First-principles data

1. H-decorated In vacancy near the interface of amorphous HfO2 on amorphous In2O3, 0.8 Å into the amorphous In2O3 from interface 1: r2SCAN meta-GGA (remark: one site in one model; includes a wider rearrangement of the stack; not checked against measurements) binding energy (positive if bound) relative to a free H atom (charge +2 before and after) 4.78 eV, binding energy (positive if bound) relative to a free H atom (Fermi level at the VBM of amorphous In2O3) 4.78 eV
2. O dangling bond (backed by three Hf) with added H near the interface of amorphous HfO2 on monolayer WS2, 1.9 Å into the amorphous HfO2 from interface 1: r2SCAN+rVV10 (remark: one site in one model; a lower structure may be missing; not checked against measurements) binding energy (positive if bound) relative to a free H atom (Fermi level at the VBM of monolayer WS2) 4.22 eV, binding energy (positive if bound) relative to a free H atom (Fermi level at mid-gap of monolayer WS2) 3.37 eV, binding energy (positive if bound) relative to a free H atom (Fermi level at the CBM of monolayer WS2) 2.51 eV
3. V_Si–H complex near the interface of Si2N2O on Si(001), 3.5 Å into the Si from interface 1: r2SCAN meta-GGA (remark: one site in one model; a nearby site is lower; a lower state of another sort isn't counted; a broken-symmetry spin state; not checked against measurements) binding energy (positive if bound) relative to a free H atom (charge -1 before and after) 3.24 eV, binding energy (positive if bound) relative to a free H atom (Fermi level at the CBM of Si) 3.24 eV
4. nitrogen dangling bond with three Ga neighbours plus an added H atom, near the interface of a Si3N4 on GaN(1-100) stack, 0.8 Å into the GaN from interface 1: HSE06 hybrid DFT (remark: one site in one model; a lower structure may be missing; not checked against measurements) binding energy (positive if bound) relative to a free H atom (Fermi level at the VBM of GaN) 3.80 eV, binding energy (positive if bound) relative to a free H atom (Fermi level at mid-gap of GaN) 4.77 eV, binding energy (positive if bound) relative to a free H atom (Fermi level at the CBM of GaN) 3.16 eV
5. B on Si's site with added H near the interface of pseudomorphic Si0.75Ge0.25 on Si(001), 3.4 Å into the Si from interface 1: r2SCAN meta-GGA (remark: one site in one model; not checked against measurements) binding energy (positive if bound) relative to a free H atom (Fermi level at the VBM of Si0.75Ge0.25) 1.88 eV, binding energy (positive if bound) relative to a free H atom (Fermi level at mid-gap of Si0.75Ge0.25) 1.60 eV, binding energy (positive if bound) relative to a free H atom (Fermi level at the CBM of Si0.75Ge0.25) 1.31 eV
6. H-decorated O vacancy near the interface of amorphous SiO2 on amorphous InGaZnO4, 5.6 Å into the amorphous SiO2 from interface 2: HISS (remark: one site in one model; the passivant doesn't stay bonded at the defect; not checked against measurements) binding energy (positive if bound) relative to a free H atom (Fermi level at the VBM of amorphous InGaZnO4) 4.25 eV, binding energy (positive if bound) relative to a free H atom (Fermi level at mid-gap of amorphous InGaZnO4) 2.48 eV
7. O vacancy plus H close to the interface between SiO2 and the (1-100) face of GaN, 0.7 Å into the amorphous SiO2 from interface 1: HISS (remark: one site in one model; not checked against measurements) binding energy (positive if bound) relative to a free H atom (charge +1 before and after) 3.61 eV, binding energy (positive if bound) relative to a free H atom (Fermi level at mid-gap of GaN) 3.19 eV, binding energy (positive if bound) relative to a free H atom (Fermi level at the CBM of GaN) 1.16 eV
8. an S vacancy with added H near the interface of amorphous Al2O3 on monolayer MoS2, 1.5 Å into the monolayer MoS2 from interface 1: r2SCAN+rVV10 (remark: one site in one model; a broken-symmetry spin state; not checked against measurements) binding energy (positive if bound) relative to a free H atom (charge -1 before and after) 2.81 eV, binding energy (positive if bound) relative to a free H atom (Fermi level at the CBM of monolayer MoS2) 2.81 eV